First-principles data

compound	symmetry	theory	result
CaLaIr2Ga	Imm2	r2SCAN meta-GGA	electric field gradient Vzz at Ir -38.2 ×10²¹ V/m²; Ir-site field-gradient asymmetry parameter 0.66; absolute value of the nuclear quadrupole coupling constant of iridium 753 MHz; highest Ir NQR frequency 403 MHz
Ir2Rh3Nb3	Pmmm, #47	r2SCAN meta-GGA	electric field gradient Vzz at Ir -3.39 ×10²¹ V/m²; Ir-site field-gradient asymmetry parameter 0.62; absolute value of the nuclear quadrupole coupling constant of iridium 66.8 MHz; highest Ir NQR frequency 35.5 MHz
Co3IrSe8	C2/m	r²SCAN+rVV10	electric field gradient Vzz at Ir 1.54 ×10²¹ V/m²; Ir-site field-gradient asymmetry parameter 0.68; absolute value of the nuclear quadrupole coupling constant of iridium 30.4 MHz; highest Ir NQR frequency 16.4 MHz
AgBa4	P4/nbm, #125	r2SCAN meta-GGA	electric field gradient Vzz at Ba 3.28 ×10²¹ V/m²; Ba-site field-gradient asymmetry parameter 0.89; absolute value of the nuclear quadrupole coupling constant of barium 18.7 MHz; highest Ba NQR frequency 10.5 MHz; electric field gradient Vzz at Ag -2.22 ×10²¹ V/m²; Ag-site field-gradient asymmetry parameter 0.01
HgSr2AsP	Cmc21, #36	r²SCAN+rVV10	electric field gradient Vzz at Hg -15.1 ×10²¹ V/m²; Hg-site field-gradient asymmetry parameter 0.93; absolute value of the nuclear quadrupole coupling constant of mercury 141 MHz; highest Hg NQR frequency 80.1 MHz
OsTlNa2Br8	P2/m, #10	r²SCAN+rVV10	electric field gradient Vzz at Os 29.8 ×10²¹ V/m²; Os-site field-gradient asymmetry parameter 0.76; absolute value of the nuclear quadrupole coupling constant of osmium 619 MHz; highest Os NQR frequency 338 MHz
Ga4Au2PtCa	R-3m, #166	r2SCAN meta-GGA	electric field gradient Vzz at Pt -3.63 ×10²¹ V/m²; Pt-site field-gradient asymmetry parameter 0.00
Pt6AuSn	P4/mmm	r2SCAN meta-GGA	electric field gradient Vzz at Au 1.17 ×10²¹ V/m²; Au-site field-gradient asymmetry parameter 0.00; absolute value of the nuclear quadrupole coupling constant of gold 15.5 MHz; highest Au NQR frequency 7.77 MHz